Simulation summary

(101) surface of α-cristobalite SiO₂ with 4.9 Q³ silanols/nm², band of the bend of OH bonded to Si (mixed with the Si-O stretch of OH bonded to Si; motion of the slab's own bonds; the higher in wavenumber of 2 such; one mode per cell) at the reacting site before the step O-HfCl3* + Me2NNH2 → O-HfCl2(NHNMe2)* + HCl (earlier: HfCl4 binds at O-H and loses Cl as HCl), computational cell 1.6 nm² in area; PBEsol (remark: not checked against measurements; rough, from few k-points); infrared intensity per cell, sum of the two in-plane polarizations 120 km/mol